{"formula": "amorphous HfO2 with 6.7 OH per nm²", "case": "reaction C5H10F3OSi* + H* → C5H11F3OSi at a full inhibitor layer of (dimethylamino)dimethyl(3,3,3-trifluoropropyl)silane (bound by SiMe2(C2H4CF3)(NMe2) + H* → SiC5H10F3* + C2H7N; 1.7 per nm²), 1.19 nm² cell", "xc": "transition-state theory on HSE06-D3(BJ)//r2SCAN+rVV10", "remark": "r2SCAN+rVV10 missed its lab check on layers' densities and losses; one patch of a glass that a learned potential made", "Arrhenius activation energy of the forward reaction at 250 °C [eV]": 0.69, "lg(k_forward/s⁻¹) at 250 °C": 6.1, "activation energy from the local Arrhenius slope for gaseous product desorption at 250 °C [eV]": 1.51, "common logarithm of k_des in s⁻¹ for the volatile product at 250 °C": 4.9}